PET-MAD-S 1.6+D3(BJ) (machine-learned potential) run on 2H-SiC in P63mc, started as wurtzite finished: structural energy difference relative to the R3m form = 10.19 meV per atom